formula; system; theory; remark; C_Q (e²qQ/h) of ⁷¹Ga [MHz]
a-InGaZnO₄ (cooling rate 270 K/ps); "Ga atom (bonded to 4 O; 3.38 Å from the defect) at an O vacancy (charge 0; the missing O was bonded to 1 In, 1 Ga and 2 Zn; nearest metals In at 1.6 Å, Zn at 1.8 Å, Ga at 2.3 Å, Zn at 2.8 Å and Ga at 3.4 Å)"; HSE06 on r2SCAN geometries; "such values missed their lab check; a learned potential made the glass"; 19.0